{"formula": "Zn₅Ag₄Zr", "sg": "P4/mmm, no. 123", "xc": "r²SCAN", "4d-projected electron count per Zr site in the occupied bands": 3.6, "occupied Zr 4d band center relative to the Fermi level [eV]": -1.58, "4d-projected electron count per Ag site in the occupied bands": 9.9, "occupied Ag 4d band center relative to the Fermi level [eV]": -5.34, "3d-projected electron count per Zn site in the occupied bands": 10, "occupied Zn 3d band center relative to the Fermi level [eV]": -7.64}
{"formula": "ZnBiBaF₇", "sg": "P2₁/c, no. 14", "xc": "r²SCAN", "3d-projected electron count per Zn site in the occupied bands": 10, "centroid of the occupied Zn 3d PDOS (E_VBM = 0) [eV]": -3.05, "2p-projected electron count per F site in the occupied bands": 5.7, "centroid of the occupied F 2p PDOS (E_VBM = 0) [eV]": -2.46}
{"formula": "HfFe₂Ba₃O₉", "sg": "P-3m1, no. 164", "xc": "r2SCAN+U", "5p-projected electron count per Ba site in the occupied bands": 5.9, "occupied Ba 5p band center relative to the Fermi level [eV]": -10.13, "3d-projected electron count per Fe site in the occupied bands": 5.6, "occupied Fe 3d band center relative to the Fermi level [eV]": -5.74, "5d-projected electron count per Hf site in the occupied bands": 1.9, "occupied Hf 5d band center relative to the Fermi level [eV]": -3.05}
{"formula": "Ti₃NiS₆", "sg": "P-31c, no. 163", "xc": "r²SCAN", "3d-projected electron count per Ni site in the occupied bands": 8.6, "occupied Ni 3d band center relative to the Fermi level [eV]": -2.47, "3d-projected electron count per Ti site in the occupied bands": 2.7, "occupied Ti 3d band center relative to the Fermi level [eV]": -3.43, "3p-projected electron count per S site in the occupied bands": 4.6, "occupied S 3p band center relative to the Fermi level [eV]": -4.00}
{"formula": "KAg2SnF8", "sg": "P2/m", "xc": "r²SCAN", "5p-projected electron count per Sn site in the occupied bands": 0.7, "centroid of the occupied Sn 5p PDOS (E_VBM = 0) [eV]": -5.26, "2p-projected electron count per F site in the occupied bands": 5.6, "centroid of the occupied F 2p PDOS (E_VBM = 0) [eV]": -3.59}
{"formula": "Zr2Zn", "sg": "I4/mmm", "xc": "r²SCAN", "4d-projected electron count per Zr site in the occupied bands": 3.2, "occupied Zr 4d band center relative to the Fermi level [eV]": -1.56, "3d-projected electron count per Zn site in the occupied bands": 9.9, "occupied Zn 3d band center relative to the Fermi level [eV]": -7.33}
{"formula": "RhY₂GeSi", "sg": "C2/m, no. 12", "xc": "r²SCAN", "4p-projected electron count per Ge site in the occupied bands": 3.0, "occupied Ge 4p band center relative to the Fermi level [eV]": -2.57, "3p-projected electron count per Si site in the occupied bands": 2.8, "occupied Si 3p band center relative to the Fermi level [eV]": -3.38}
{"formula": "C₈H₁₈BrLiN₂O₄", "sg": "Fdd2, no. 43", "xc": "r2SCAN+rVV10", "2p-projected electron count per C site in the occupied bands": 2.7, "centroid of the occupied C 2p PDOS (E_VBM = 0) [eV]": -5.42, "2p-projected electron count per O site in the occupied bands": 4.8, "centroid of the occupied O 2p PDOS (E_VBM = 0) [eV]": -3.24, "2p-projected electron count per N site in the occupied bands": 3.0, "centroid of the occupied N 2p PDOS (E_VBM = 0) [eV]": -6.78}
{"formula": "tellurium (Te)", "sg": "P6₃mc, no. 186", "xc": "r2SCAN+rVV10", "5s-projected electron count per Te site in the occupied bands": 1.9, "centroid of the occupied Te 5s PDOS (E_VBM = 0) [eV]": -11.35, "5p-projected electron count per Te site in the occupied bands": 4.0, "centroid of the occupied Te 5p PDOS (E_VBM = 0) [eV]": -3.11}
{"formula": "InCu₄Gd", "sg": "F-43m, no. 216", "xc": "r²SCAN", "5d-projected electron count per Gd site in the occupied bands": 2.5, "occupied Gd 5d band center relative to the Fermi level [eV]": -3.14, "4f-projected electron count per Gd site in the occupied bands": 7.1, "occupied Gd 4f band center relative to the Fermi level [eV]": -5.30, "3d-projected electron count per Cu site in the occupied bands": 9.7, "occupied Cu 3d band center relative to the Fermi level [eV]": -3.19}
{"formula": "Bi₂YbO₄Cl", "sg": "P4/mmm, no. 123", "xc": "r²SCAN", "5d-projected electron count per Yb site in the occupied bands": 1.1, "centroid of the occupied Yb 5d PDOS (E_VBM = 0) [eV]": -3.36, "4f-projected electron count per Yb site in the occupied bands": 13.1, "centroid of the occupied Yb 4f PDOS (E_VBM = 0) [eV]": -1.29, "6s-projected electron count per Bi site in the occupied bands": 1.7, "centroid of the occupied Bi 6s PDOS (E_VBM = 0) [eV]": -8.28}
{"formula": "MgVO3", "sg": "Pnma", "xc": "r2SCAN+U", "3d-projected electron count per V site in the occupied bands": 2.9, "centroid of the occupied V 3d PDOS (E_VBM = 0) [eV]": -3.67, "2p-projected electron count per O site in the occupied bands": 5.1, "centroid of the occupied O 2p PDOS (E_VBM = 0) [eV]": -3.76}
{"formula": "MnCoLaSr₂O₇", "sg": "Cm, no. 8", "xc": "r2SCAN+U", "5d-projected electron count per La site in the occupied bands": 1.2, "occupied La 5d band center relative to the Fermi level [eV]": -3.23, "4f-projected electron count per La site in the occupied bands": 0.2, "occupied La 4f band center relative to the Fermi level [eV]": -2.43, "3d-projected electron count per Co site in the occupied bands": 7.0, "occupied Co 3d band center relative to the Fermi level [eV]": -3.79}
{"formula": "TlNaSiF₆", "sg": "P312, no. 149", "xc": "r²SCAN", "2p-projected electron count per F site in the occupied bands": 5.7, "centroid of the occupied F 2p PDOS (E_VBM = 0) [eV]": -2.88}
{"formula": "C₁₄H₁₅FN₂O₂S", "sg": "P-1, no. 2", "xc": "r2SCAN+rVV10", "2p-projected electron count per C site in the occupied bands": 2.7, "centroid of the occupied C 2p PDOS (E_VBM = 0) [eV]": -5.21, "1s-projected electron count per H site in the occupied bands": 0.7, "centroid of the occupied H 1s PDOS (E_VBM = 0) [eV]": -5.77, "2p-projected electron count per O site in the occupied bands": 4.5, "centroid of the occupied O 2p PDOS (E_VBM = 0) [eV]": -4.15}
{"formula": "Mg₃Y₂Ca", "sg": "P4/mmm, no. 123", "xc": "r²SCAN", "4d-projected electron count per Y site in the occupied bands": 2.5, "occupied Y 4d band center relative to the Fermi level [eV]": -1.04}